1. AlBPN (P3m1): LDA (remark: doubtful: it includes the strain energy of another functional's geometry) excess enthalpy over a mechanical mixture of P3m1 AlBN2 and P3m1 AlBP2 -187.3 meV atom⁻¹